Calculated properties

PBE+D4 gives HgZnTe2 (P-4m2) a lowest optical phonon frequency at Γ (imaginary shown as negative) of -98.39 cm^-1.